formula; case; method; remark; result
hydroxylated α-Al2O3(0001), with 15.3 bridging OH per nm²; "reaction O-MoCl4* + H2O → O-MoCl3(OH)* + HCl (co-reactant's ligand exchange; following O-H* + MoCl5 → O-MoCl4* + HCl; the grafted Mo is bonded to one O of the surface), 1.37 nm² cell"; transition-state theory on RPBE//r²SCAN+rVV10; "r2SCAN+rVV10 missed its lab check on barriers; the products lie above the transition state"; "log10 of the rate constant of crossing the barrier in s⁻¹ (from the adsorbed state, 300 °C) 6.9; log10 of the rate constant of crossing the barrier in s⁻¹ (from the adsorbed state, 400 °C) 7.7"
otherwise hydrogen-covered silicon (110) surface; reaction SiH2Cl2(g) → SiH2Cl* + Cl* (dissociative adsorption) at two bonded surface atoms (bare Si and bare Si), in-plane supercell area 1.25 nm²; transition-state theory on HSE06-D3(BJ)//r²SCAN+rVV10 with a CCSD(T) cluster correction; r2SCAN+rVV10 missed its lab check on barriers; "log10 of the rate constant of crossing the barrier in s⁻¹ (from the adsorbed state, 800 °C) 11.2; log10 of the rate constant of crossing the barrier in s⁻¹ (from the adsorbed state, 1000 °C) 11.3"
(100)-oriented Si₀.₅Ge₀.₅ with a 2×1 surface whose dimer atoms each carry one Cl; "etch step (*Ge)SiCl3 → *GeCl + SiCl2(g) (SiCl2 leaving; once the site has reacted with 2 Cl2), at the Si that starts bonded to Cl at 2.07, Cl at 2.07, Cl at 2.08, Cl at 2.69 and Ge at 2.55 Å, whose 2.07 Å bond breaks, whose 2.55 Å bond breaks, 1.22 nm² cell"; transition-state theory on HSE06-D3(BJ)//r²SCAN+rVV10; "r2SCAN+rVV10 missed its lab check on barriers; includes the strain of a crowded layer; one random arrangement of the alloy"; "log10 of the rate constant of crossing the barrier in s⁻¹ (25 °C) -6.3; log10 of the rate constant of crossing the barrier in s⁻¹ (250 °C) 2.1; log10 of the rate constant of crossing the barrier in s⁻¹ (600 °C) 6.6"
NH₂/NH-terminated β-Si₃N₄(0001) (6.0 NH₂/nm², 6.0 NH/nm²); "etch step (*N)2(*NH)Zr(NH2) + HF(g) → (*N)2(*NH)ZrF + NH3(g) (HF replacing NH2; Zr in place of the reacting Si atom; the site also has a dative bond to *NH), A_cell = 1.50 nm²"; transition-state theory on HSE06-D3(BJ)//r²SCAN+rVV10; "r2SCAN+rVV10 missed its lab check on barriers; a barrierless path may exist; a higher saddle may lie on the way; the products lie above the transition state; the saddle covers only a later part of the step; the saddle may be that of another motion"; "log10 of the rate constant of crossing the barrier in s⁻¹ (from the start of the path, 25 °C) 9.0; log10 of the rate constant of crossing the barrier in s⁻¹ (from the start of the path, 250 °C) 10.6; log10 of the rate constant of crossing the barrier in s⁻¹ (from the start of the path, 600 °C) 11.5"
alpha-cristobalite SiO₂ (101) surface, single silanol coverage 4.9 /nm²; "reaction O-Sn(NMe2)3* + H2O + H2O → O-Sn(NMe2)2(OH)* + HNMe2 + H2O (co-reactant's ligand exchange; following O-H* + Sn(NMe2)4 → O-Sn(NMe2)3* + HNMe2; the grafted Sn is bonded to one O of the surface), in-plane supercell area 1.63 nm²"; transition-state theory on ωB97M-V//r²SCAN+rVV10; "r2SCAN+rVV10 missed its lab check on barriers; the products lie above the transition state"; "log10 of the rate constant of crossing the barrier in s⁻¹ (from the adsorbed state, 100 °C) 9.4; log10 of the rate constant of crossing the barrier in s⁻¹ (from the adsorbed state, 200 °C) 9.8; log10 of the rate constant of crossing the barrier in s⁻¹ (from the adsorbed state, 300 °C) 10.1; log10 of the rate constant of crossing the barrier in s⁻¹ (from the adsorbed state, 400 °C) 10.3"
hydroxylated monoclinic ZrO2(001), with 7.5 bridging OH per nm²; reaction O-H* + HfCp(NMe2)3 → O-Hf(C5H5)(NMe2)2* + HNMe2 (first ligand exchange), A_cell = 1.07 nm²; transition-state theory on HSE06-D3(BJ)//r²SCAN+rVV10; "r2SCAN+rVV10 missed its lab check on barriers; crowded by its periodic images"; "log10 of the rate constant of crossing the barrier in s⁻¹ (from the adsorbed state, 100 °C) 8.5; log10 of the rate constant of crossing the barrier in s⁻¹ (from the adsorbed state, 200 °C) 9.2; log10 of the rate constant of crossing the barrier in s⁻¹ (from the adsorbed state, 300 °C) 9.7; log10 of the rate constant of crossing the barrier in s⁻¹ (from the adsorbed state, 400 °C) 10.0"
Ta(110) + 3.3 F nm⁻² (terrace); etch step *TaOF2 + *F → TaOF3(g) (the Ta is an adatom, and takes F from the terrace), 1.23 nm² slab cell; transition-state theory on r²SCAN+rVV10; "not checked against measurements; the products lie above the transition state"; "log10 of the rate constant of crossing the barrier in s⁻¹ (25 °C) -1.2; log10 of the rate constant of crossing the barrier in s⁻¹ (250 °C) 4.9; log10 of the rate constant of crossing the barrier in s⁻¹ (600 °C) 8.2"
hydroxylated anatase TiO2(001), with 4.7 terminal OH per nm²; reaction O-H* + TiCl4 → O-TiCl3* + HCl (first ligand exchange), 1.28 nm² cell; transition-state theory on HSE06-D3(BJ)//r²SCAN+rVV10; "r2SCAN+rVV10 missed its lab check on barriers; a more strongly bound state lies off this path; other bonds change too; the products lie above the transition state"; "log10 of the rate constant of crossing the barrier in s⁻¹ (from the adsorbed state, 100 °C) 10.9; log10 of the rate constant of crossing the barrier in s⁻¹ (from the adsorbed state, 200 °C) 11.3; log10 of the rate constant of crossing the barrier in s⁻¹ (from the adsorbed state, 300 °C) 11.5; log10 of the rate constant of crossing the barrier in s⁻¹ (from the adsorbed state, 400 °C) 11.7"
hydroxylated β-Ga2O3(010), with 5.8 terminal OH and 5.8 bridging OH per nm²; etch step *Ga + *OH + HF(g) → *Ga-F + H2O(g) (HF turning OH into H2O), A_cell = 1.37 nm²; transition-state theory on r²SCAN+rVV10; "not checked against measurements; the products lie above the transition state"; "log10 of the rate constant of crossing the barrier in s⁻¹ (from the adsorbed state, 25 °C) 10.0; log10 of the rate constant of crossing the barrier in s⁻¹ (from the adsorbed state, 250 °C) 11.2; log10 of the rate constant of crossing the barrier in s⁻¹ (from the adsorbed state, 600 °C) 11.9"
clean Ge(001)-2x1; reaction AsH3(g) → AsH2* + H* (dissociative adsorption) at neighbouring atoms of two dimers in one row (bare Ge and bare Ge), in-plane supercell area 2.56 nm²; transition-state theory on HSE06-D3(BJ)//r²SCAN+rVV10; r2SCAN+rVV10 missed its lab check on barriers; "log10 of the rate constant of crossing the barrier in s⁻¹ (from the adsorbed state, 300 °C) 8.4; log10 of the rate constant of crossing the barrier in s⁻¹ (from the adsorbed state, 400 °C) 9.0; log10 of the rate constant of crossing the barrier in s⁻¹ (from the adsorbed state, 500 °C) 9.4"
hydroxylated wurtzite ZnO(0001), with 5.6 bridging OH per nm²; "reaction O-ZnEt* → O-ZnH* + CH2=CH2 (β-hydride elimination; following O-H* + ZnEt2 → O-ZnEt* + C2H6; the grafted Zn is bonded to one O and one OH of the surface), 1.08 nm² cell"; transition-state theory on RPBE//r²SCAN+rVV10; "not checked against measurements; the polar slab has an unscreened field"; "log10 of the rate constant of crossing the barrier in s⁻¹ (100 °C) -9.9; log10 of the rate constant of crossing the barrier in s⁻¹ (200 °C) -5.3; log10 of the rate constant of crossing the barrier in s⁻¹ (300 °C) -2.2; log10 of the rate constant of crossing the barrier in s⁻¹ (400 °C) 0.0"
otherwise clean GaAs(111)A-2×2; reaction H* + H* → H2(g) (recombinative desorption) at two bonded surface atoms (Ga-H and As-H), in-plane supercell area 1.66 nm²; transition-state theory on RPBE//r²SCAN+rVV10; "r2SCAN+rVV10 missed its lab check on barriers; a higher saddle may lie on the way"; "log10 of the rate constant of crossing the barrier in s⁻¹ (400 °C) 4.5; log10 of the rate constant of crossing the barrier in s⁻¹ (550 °C) 6.1; log10 of the rate constant of crossing the barrier in s⁻¹ (700 °C) 7.2"
(001)-(2×1) surface of Si₀.₇₅Ge₀.₂₅, hydrogen-terminated away from the reaction site; reaction Si2H6(g) → SiH3* + SiH3* (dissociative adsorption) at the two atoms of one dimer (bare Si and bare Si), in-plane supercell area 2.41 nm²; transition-state theory on rev-vdW-DF2//r²SCAN+rVV10; "r2SCAN+rVV10 missed its lab check on barriers; one random arrangement of the alloy"; "log10 of the rate constant of crossing the barrier in s⁻¹ (from the adsorbed state, 800 °C) 10.4; log10 of the rate constant of crossing the barrier in s⁻¹ (from the adsorbed state, 1000 °C) 10.7"
stepped (000-1) surface of 4H-SiC (bilayer step height), all other surface sites capped by H; reaction Br* + H* → HBr(g) (recombinative desorption) at an atom of a step's edge and a top atom bonded to it (Si-Br and C-H), in-plane supercell area 2.62 nm²; transition-state theory on ωB97M-V//r²SCAN+rVV10; "r2SCAN+rVV10 missed its lab check on barriers; the products lie above the transition state; the saddle may be that of another motion"; "log10 of the rate constant of crossing the barrier in s⁻¹ (1100 °C) 1.7; log10 of the rate constant of crossing the barrier in s⁻¹ (1350 °C) 3.8; log10 of the rate constant of crossing the barrier in s⁻¹ (1600 °C) 5.3"
H-covered pseudomorphic Si₀.₂₅Ge₀.₇₅(001)-2×1 with the in-plane lattice of Si, film strain −3.0%; reaction H* + H* → H2(g) (recombinative desorption) at the two atoms of one dimer (Si-H and Si-H), in-plane supercell area 2.36 nm²; transition-state theory on rev-vdW-DF2//r²SCAN+rVV10; "r2SCAN+rVV10 missed its lab check on barriers; one random arrangement of the alloy"; "log10 of the rate constant of crossing the barrier in s⁻¹ (300 °C) -7.5; log10 of the rate constant of crossing the barrier in s⁻¹ (400 °C) -4.4; log10 of the rate constant of crossing the barrier in s⁻¹ (500 °C) -2.1"
a-InGaZnO₄ surface with an areal OH density of 6.9 × 10¹⁴ cm⁻²; reaction O-H* + SiHCl3 → O-SiHCl2* + HCl (first ligand exchange), A_cell = 1.16 nm²; transition-state theory on r²SCAN+rVV10; "this method missed its lab check on barriers; a higher saddle may lie on the way; one patch of a glass that a learned potential made; other bonds change too"; "log10 of the rate constant of crossing the barrier in s⁻¹ (from the adsorbed state, 100 °C) 5.4; log10 of the rate constant of crossing the barrier in s⁻¹ (from the adsorbed state, 200 °C) 7.0; log10 of the rate constant of crossing the barrier in s⁻¹ (from the adsorbed state, 300 °C) 8.1; log10 of the rate constant of crossing the barrier in s⁻¹ (from the adsorbed state, 400 °C) 8.8"